DFT results

Crystal  Symmetry  System  Functional  Remark  Result
bare, unpassivated (-111) surface of the monoclinic polymorph of HfO2  -  Cl atom (bonded to Hf of the surface) of reacted NbCl5 (split into Cl4Nb (on Hf and O) and Cl (on Hf)), coverage 0.76 per nm²  HSE06 ΔSCF on r²SCAN+rVV10 geometries  its lab check passed, but had no case like this; other products may be lower  BE(Cl 2p3/2) relative to E_vac of the surface prior to adsorption (single-line experimental calibration) 202.63 eV
otherwise clean Ge(001)-2×1  -  reaction F* + H* → HF(g) (recombinative desorption) at facing atoms of two dimer rows (Ge-F and Sn-H), 2.56 nm² cell  r²SCAN+rVV10  not checked against measurements  reaction energy to the separated products 0.93 eV; reaction energy, final state = products on the surface before desorption 0.65 eV; energy needed to release the adsorbed product into the gas phase 0.28 eV
Rh(cyclo-CCHCHCHCH)(CH2CHCHCH2)* → Rh(CH2CHCHCH2)* + cyclo-CCHCHCHCH* on Rh(100)  -  -  r²SCAN+rVV10//rev-vdW-DF2  this method puts whole depositions too far uphill; an adsorbate's ring lies on the surface, and has nearly left its metal  reaction energy with each species adsorbed separately 0.73 eV
ordered Hf0.5Zr0.5O2  Pc  (V_O–La_Zr) defect complex, polar orthorhombic phase, Hf and Zr in alternate (001) planes, charge +1, on the O site with 2 Zr at 2.04 to 2.16 Å and 1 Hf at 2.13 Å  r²SCAN  -  net Bader charge of one zirconium atom located 3.0 Å from the centre of the defect 2.63 e; net Bader charge of one hafnium atom located 3.0 Å from the centre of the defect 2.59 e; net Bader charge of one oxygen atom located 3.1 Å from the centre of the defect -1.37 e; net Bader charge of one oxygen atom located 3.2 Å from the centre of the defect -1.35 e; net Bader charge of one oxygen atom located 3.3 Å from the centre of the defect -1.32 e; net Bader charge of one oxygen atom located 3.4 Å from the centre of the defect -1.33 e